Ti3Ir2Sn3 in P-62m, hafnium atom occupying a titanium lattice site (Hf_{Ti}), 1 in every 9 substituted by r2SCAN-L (remark: doubtful: it includes the strain energy of another functional's geometry) -> substitutional energy -0.1 eV
Hf2PdAg3 in P4mm by r2SCAN -> lattice parameter along the a axis 3.492 Å, unit-cell edge length c 8.804 Å, mass density 12.18 g/cc, ⟨d_NN⟩ 2.828 Å, Ag–neighbour distance averaged over the 10 closest atoms 2.894 Å
AgGa2Al3 in C2/m by PET-OMAD-S (machine-learned potential) -> atomic volume 17 A^3/atom
TaNiSi in P-62m by SevenNet-l3i5 (machine-learned potential) -> bulk modulus B_0 202 GPa
Cs2AuH5 (100) in I4mm, 9.3 Å thick film by HSEsol -> ionization energy 3.6 eV
Zr4NbGa3 (101) in I4/mcm, 4.7 Å thick film by HSE06 -> electron work function 3.5 eV
CrNbCN in P4/mmm, neutral interstitial oxygen (O_{i}), 32-atom host supercell by r2SCAN -> density of states within about 0.4 eV of the Fermi energy 0.298 states/eV per atom, net spin magnetisation per cell 0.002 Bohr magnetons, maximum local spin moment 2.757 Bohr magnetons
B4As3P in P-43m by PBEsol -> Δn (n_e − n_o) 0.000